DFT results

Q: What does r2SCAN+rVV10 give for GaMnTl2Se4 (I-4)?
A: The quadrupole coupling size (Ga) is 15.4 MHz, the highest NQR line (Ga) is 7.72 MHz, the field gradient Vzz (Se) is 15.7 ×10²¹ V/m² and the field gradient's asymmetry (Se) is 0.67.